Computed values

| formula | case | functional | remark | result |
|---|---|---|---|---|
| amorphous SiO$_2$ with a monoclinic HfO$_2$(001) overlayer | O atom (bonded to 3 Hf at 2.05 to 2.14 Å; 0.4 Å from the defect's centre; 3.2 Å into the monoclinic HfO2 from the interface) at an O vacancy (charge +2; 3.5 Å into the monoclinic HfO2 from the interface) in a stack | r²SCAN ΔSCF on HSE06 geometries | atoms' shifts narrowly missed their lab check; one small model of the interface; atoms move off their sites; the defect has rebonded away from its first site | O 1s core-level shift relative to the mean binding energy inside the defect-free monoclinic HfO$_2$ 0.71 eV |
| a free-standing (001) film of 6 cation layers cut from polar orthorhombic (Pca21) Hf0.5Zr0.5O2 | polar axis c, Hf and Zr in alternate planes, 1×2 cell, with 2 × (OH⁻ added on the positive face and H⁺ added on the negative face), doped with 1 Y for Hf and 1 interstitial H per 53 Å² cell, dopants in the outermost cation layer at the polarization's positive face | r²SCAN+rVV10 | not checked against measurements; includes a lasting rearrangement of the host; sensitive to the arrangement of H | Δ[E$_{vac}$(+P face) − E$_{vac}$(−P face)] on doping -0.52 eV |
| hydroxylated wurtzite ZnO(10-10), with 3.0 terminal OH, 3.0 bridging OH and 3.0 H2O per nm² | C atom (in C4H10AlO; bonded to 3 H and Al) of the adsorbed product of the step O-H* + AlMe2(OiPr) → O-AlMe(OiPr)* + CH4, coverage 0.75 per nm² | HSE06 ΔSCF on r²SCAN+rVV10 geometries | its lab check passed, but had no case like this; the product may have lower forms | C 1s core ionization energy (relative to the vacuum level of the surface with no adsorbate, calibrated using one experimental peak) 288.38 eV |
| additional C atom in a-Mo$_2$C | ensemble average over cells, no zero-point contribution | RPBE on rescaled r²SCAN geometries | not checked against measurements; a most stable site has a host atom moved to another place, and a lower one may have been missed; a learned potential made the glass | solution energy per atom at the lowest-energy site, referenced to diamond -0.30 eV |
| amorphous In-Ga-Zn oxide (In:Ga:Zn = 2:1:3) | Ga atom (with a share of the trapped electrons; neighbours O at 1.88, 1.93 and 1.96 Å; nearest metal Zn at 2.65 Å; 1.74 Å from the defect) at an O vacancy holding one H (charge -1; as H on metal; the missing O was bonded to 1 In, 1 Ga and 1 Zn; nearest metals Zn at 1.7 Å, Ga at 1.7 Å, In at 2.3 Å, In at 2.8 Å and Zn at 3.2 Å) | r2SCAN meta-GGA | such values missed their lab check; a learned potential made the glass; it may ionize in a larger cell; metals trap two of the electrons, and in HSE06 such forms are almost never as stable as charge +1 | ⁷¹Ga quadrupolar coupling constant C_Q -20.8 MHz; EFG asymmetry parameter η 0.59 |
| clean monoclinic ZrO$_2$(-111) slab | F atom (in C5HF6O2; bonded to C; one of 6 alike) of reacted hexafluoroacetylacetone (enol) (split into C5HF6O2 (on Zr) and H (on O)), coverage 0.75 × 10¹⁴ cm⁻² | r²SCAN ΔSCF on r²SCAN+rVV10 geometries | not checked against measurements; other products may be lower | core-level F 1s binding-energy shift relative to F bonded to C in gaseous Hhfac, a mean over 6 such atoms -1.22 eV; initial-state part of the F 1s shift (relative to F bonded to C in gaseous Hhfac, a mean over 6 such atoms) 0.09 eV; final-state (screening) part of the F 1s shift (relative to F bonded to C in gaseous Hhfac, a mean over 6 such atoms) -1.31 eV |
| zinc-blende BN | B$_\text{N}$ center, charge 0, spin 1, about Cs symmetry, nucleus: B with 3 N at 1.53 to 1.55 Å and 1 B at 1.73 Å, 1.73 Å from the atom with the most spin, mean of 2 alike | HSE06 hybrid DFT | the ground state is unsure; in a test radical the isotropic part was over 25% off the all-electron value | isotropic hyperfine parameter a for ¹¹B 48.0 MHz; A$_{dip}$(¹¹B) (A∥ = A$_{iso}$ + 2A_dip) 13.7 MHz |
| (2×1) O overlayer of 0.5 ML coverage on W(110), O in threefold hollows | recoil ejection of W from the surface, outward kick perpendicular to the surface on the W atom (10 W-W plus 2 W-O surface bonds, 1.14 Å below the top atom), 1.13 nm² supercell at 0 K, one trajectory after 14.23 eV recoil | r²SCAN molecular dynamics | - | kinetic energy of W along the surface normal at t = 139.83 fs 1.49 eV; kinetic energy of W along the surface normal at t = 184.65 fs 0.91 eV; kinetic energy of W along the surface normal at t = 244.14 fs 0.57 eV; kinetic energy of W along the surface normal at t = 313.14 fs 0.46 eV |